Calculated properties

| Crystal | Symmetry | System | Functional | Remark | Result |
|---|---|---|---|---|---|
| ordered BaMgSe0.5S1.5 | Pmm2 | ε_[001] = +2%, uniaxial | r2SCAN meta-GGA | - | lattice constant a 4.258 Å; b 5.078 Å; lattice parameter c 9.825 Å; D_calc 3.896 g/cc; mean nearest-neighbor separation 2.723 Å; shortest Mg–neighbor distance in the first coordination shell 2.512 Å |
| CdZn4Te5 | P3m1 | -2% biaxial strain in the (0001) plane | r2SCAN+rVV10 | - | energy difference ΔE with respect to the unstrained lattice 7.564 meV per atom; half-trace of the in-plane stress tensor (compression negative) -2.122 GPa |
| Rb2PdF3Br | Amm2 | - | SevenNet-0 (machine-learned potential) | - | min. optical phonon freq. at Γ (imag. as negative) 38.79 1/cm |
| Sr2PdSe | R-3m | same cell size and shape as Ba2PdSe | r2SCANh | - | computed direct gap Eg,dir 1.310 eV |
| Mn2C | Pnnm | - | DFT (PBEsol) | - | min. optical phonon freq. at Γ (imag. as negative) 158.8 1/cm |
| Na6AgAuO2 | P-6m2 | - | HSE06 hybrid DFT | - | formation energy from the elements -0.59 eV/atom |
| Sc2O2Se | P-3m1 | - | AM05 | - | min. optical phonon freq. at Γ (imag. as negative) 147.5 1/cm |
| Ca2AuZn3 | R-3m | - | DFT (PBEsol) | - | compression modulus 66 GPa |
| Rb4SSe | P4/mmm | +1% biaxial strain in the (001) plane, other dimensions held | HSE06 hybrid DFT | without LO-TO splitting | highest Γ-point phonon frequency 150 1/cm |
| Sr4GeS5 | I4 | - | TM | doubtful: the cell isn't fully relaxed | electron effective mass 0.45 m_e |
| Sc3GaAlN5 | I4mm | on the lattice of Sc3InAlN5 | RS-DDH | - | computed direct gap Eg,dir 1.357 eV |
| AlBiO2 | C2/m | - | TM | - | electronic density of states near the Fermi level (within about 0.4 eV) 0.141 states/eV per atom |
| Ca5Mg | P4/mmm | - | r2SCAN meta-GGA | - | out-of-plane (c-axis) ρλ product 16.87 10⁻¹⁶ Ω m² |
| Rb2K2BeAs2 | R-3m | - | r2SCAN meta-GGA | - | harmonic mean of the directional hole effective masses 1.857 m_e; highest Gamma-point phonon wavenumber of the calculated cell 789.9 1/cm |
| Sc5Te | P4/mmm | - | AM05 | doubtful: it includes the strain energy of another functional's geometry | formation energy from the elements -0.36 eV/atom |
| InGa5Te3Se3 | Cm | - | HSE06+D3(BJ) | - | electron effective mass 0.18 m_e |
| NbAl5 | R-3c | - | DFT (PBEsol) | - | elastic stiffness coefficient c33 271.9 GPa; elastic stiffness coefficient c44 99.47 GPa; ν (Hill average) 0.191; polycrystalline longitudinal elastic wave velocity vl 7.618 km s⁻¹; polycrystalline transverse sound velocity 4.709 km s⁻¹; Debye temperature ΘD from the average sound velocity 612.8 K |
| ordered Mg0.25Cd0.5Zn0.25S0.25Te0.75 | Amm2 | - | DFT (PBEsol) | - | compression modulus 44 GPa |
| SiGeN2O | P1 | biaxial ε∥ = +0.75%, (001) plane | DFT (PBEsol) | without LO-TO splitting | highest Γ-point phonon frequency 931 1/cm |
| ZnIn3AsTe4 | P1 | - | PBEsol+D3(BJ) | - | formation energy from the elements -0.23 eV/atom |
| YSc3Ag6 | Amm2 | - | r2SCAN meta-GGA | - | formation energy from the elements -0.27 eV/atom |
| ordered In0.125Ga0.875Se0.75S0.25 | P3m1 | under 2 GPa pressure | r2SCAN+D3(BJ) | - | computed direct gap Eg,dir 1.376 eV |
| SrScAs | P4/nmm | - | LAK | - | volume 30.4 Å³ per atom |
| Sc4SbTe4 | C2/m | - | HSE06 hybrid DFT | - | volume 27.7 Å³ per atom |